Calculated properties

We ran HSE06 on r2SCAN geometries on an O atom (bonded to 1 In, 1 Ga and 2 Zn at 1.90 to 2.30 Å) in a-InGaZnO4 cooled at a rate of 3 × 10¹² K/s (quenched, defect-free, sample ID 3) (remark: such values missed their lab check; a learned potential made the glass) and found that its NQCC C_Q for ¹⁷O is -3.35 MHz.

When the reaction Al* + PMe3(g) → Al(PMe3)* at the added Al atom (originally bonded to 5 F) on α-AlF3(01-12) plus one AlF3 unit (lateral cell area of 1.92 nm²) is calculated with rev-vdW-DF2//r2SCAN+rVV10 (remark: not checked against measurements; a state may be metastable), the reaction energy of ligand uptake is -0.91 eV.

When the gas-phase reaction GeMe3(NHiPr) → GeMe3(NH2) + propene is calculated with transition-state theory on r2SCAN-D4//PBE0-D3(BJ) (remark: not checked against measurements), the log10 of the HPL rate constant k∞ in s⁻¹ at 200 °C is -15.5, the log10 of the HPL rate constant k∞ in s⁻¹ at 300 °C is -10.5 and the log10 of the HPL rate constant k∞ in s⁻¹ at 400 °C is -7.0.

We ran r2SCAN+rVV10 on the etch step (*CH2)2(*O)SiF + H(g) → (*CH2)(*O)SiHF + *CH2• (H• breaking the Si-C back bond, from the Si side; CH2 in place of two of the site's O neighbours) on α-cristobalite SiO2(101) with 4.9 single Si-OH groups per nm² (lateral cell area of 1.63 nm²) (remark: not checked against measurements) and found that its E_ads before reaction (negative = bound) is -0.07 eV and its reaction energy referenced to the separated reactants is 0.06 eV.